formula	space group	case	functional	volume [Å³/atom]
ScInN2	P4/mmm	at 6 GPa	PBEsol	11.6